First-principles data

Within PET-OMAD-S (machine-learned potential), Si2GeSn (No. 156) (-2.25% strain applied along the [1-100] axis) is found to have a lowest q = 0 optical phonon frequency ν_opt (minus sign if imaginary) of 47.08 cm⁻¹.
Within EAM (force field), Fe2PtCo (No. 47) is found to have a lowest q = 0 optical phonon frequency ν_opt (minus sign if imaginary) of 86.80 cm⁻¹.
Within SevenNet-0 (machine-learned potential), Pb2ZrTiO6 (Amm2) is found to have a lowest q = 0 optical phonon frequency ν_opt (minus sign if imaginary) of 42.77 cm⁻¹.
ScAgO3 (No. 221) was studied in DFT (PBEsol), where its lowest q = 0 optical phonon frequency ν_opt (minus sign if imaginary) equals -286.6 cm⁻¹.
In3P2Sb (No. 44) was studied in PBE+D3(BJ), where its lowest q = 0 optical phonon frequency ν_opt (minus sign if imaginary) equals 44.59 cm⁻¹.
Within DFT (r2SCAN), LiAg2Cd (No. 225) is found to have a lowest q = 0 optical phonon frequency ν_opt (minus sign if imaginary) of 86.93 cm⁻¹.
Within MACE-MPA-0 (machine-learned potential), NbCo6Ge6 (No. 191) is found to have a lowest q = 0 optical phonon frequency ν_opt (minus sign if imaginary) of -38.96 cm⁻¹.
Within Buckingham (force field), anatase TiO2 (-3% biaxial strain parallel to (100), zero out-of-plane strain) is found to have a lowest q = 0 optical phonon frequency ν_opt (minus sign if imaginary) of 220.7 cm⁻¹.
CdAl2O4 (No. 160) was studied in MACE-MPA-0 (machine-learned potential), where its lowest q = 0 optical phonon frequency ν_opt (minus sign if imaginary) equals 90.07 cm⁻¹.
Within DFT (PBE), ScGaSi2O7 (C2) is found to have a lowest q = 0 optical phonon frequency ν_opt (minus sign if imaginary) of 144.9 cm⁻¹.
HfW3Si3Ge (No. 6) was studied in PET-OMat-S (machine-learned potential), where its lowest q = 0 optical phonon frequency ν_opt (minus sign if imaginary) equals 93.82 cm⁻¹.
Mo2S2SeTe (No. 156) (+3% biaxial strain parallel to (0001), zero out-of-plane strain) was studied in PBE+D3(BJ), where its lowest q = 0 optical phonon frequency ν_opt (minus sign if imaginary) equals 29.98 cm⁻¹.
Cd4Zn2S3Se3 (No. 156) was studied in PET-OMat-S (machine-learned potential), where its lowest q = 0 optical phonon frequency ν_opt (minus sign if imaginary) equals 24.79 cm⁻¹.
Within PBE+D3(BJ), ZrCl4 (No. 15) (at the lattice parameters of TiCl4) is found to have a lowest q = 0 optical phonon frequency ν_opt (minus sign if imaginary) of 65.28 cm⁻¹, an orientationally averaged electronic relative permittivity ε_r,∞ of 3.737 and a long-wavelength refractive index n_∞ averaged over polarisation directions of 1.933.
VOCl (No. 59) (under biaxial strain of +2.25% in the (001) plane) was studied in r2SCAN+D3(BJ) (remark: doubtful), where its lowest q = 0 optical phonon frequency ν_opt (minus sign if imaginary) equals -417.4 cm⁻¹.
YLuAl2O6 (R3) was studied in MACE-MPA-0 (machine-learned potential), where its lowest q = 0 optical phonon frequency ν_opt (minus sign if imaginary) equals 83.84 cm⁻¹.
Within revPBE, SnSi3 (No. 115) (ε = +2.25% along [110], all other strain components zero) is found to have a lowest q = 0 optical phonon frequency ν_opt (minus sign if imaginary) of 104.2 cm⁻¹.
Within DFT (PBEsol), Ba2SnRuO6 (Fm-3m) is found to have a lowest q = 0 optical phonon frequency ν_opt (minus sign if imaginary) of 52.13 cm⁻¹.
Within MACE-MPA-0 (machine-learned potential), CaZn3O4 (No. 121) is found to have a lowest q = 0 optical phonon frequency ν_opt (minus sign if imaginary) of 128.9 cm⁻¹.
As measured, ZrO2 (phase not stated) has an electronic permittivity of 4.8 (from refractive index squared), a refractive index of 2.19 and a size of the birefringence of 0.07. rutile-type ZrO2 (No. 136) was studied in DFT (PBEsol), where its lowest q = 0 optical phonon frequency ν_opt (minus sign if imaginary) equals 114.5 cm⁻¹, its orientationally averaged electronic relative permittivity ε_r,∞ equals 5.150, its long-wavelength refractive index n_∞ averaged over polarisation directions equals 2.269 and its double refraction (n_e − n_o) equals 0.140.
Within SevenNet-0+D3(BJ) (machine-learned potential), BiScAl2O6 (No. 14) is found to have a lowest q = 0 optical phonon frequency ν_opt (minus sign if imaginary) of -67.08 cm⁻¹.
Hf3WTi2N6 (No. 12) was studied in PET-OMAD-S (machine-learned potential), where its lowest q = 0 optical phonon frequency ν_opt (minus sign if imaginary) equals -92.60 cm⁻¹.
Within MACE-MPA-0 (machine-learned potential), Ga2PN (P-4m2) (at 2 GPa) is found to have a lowest q = 0 optical phonon frequency ν_opt (minus sign if imaginary) of 108.5 cm⁻¹.
TaSiGe2 (No. 115) was studied in PET-OMat-S (machine-learned potential), where its lowest q = 0 optical phonon frequency ν_opt (minus sign if imaginary) equals 45.41 cm⁻¹.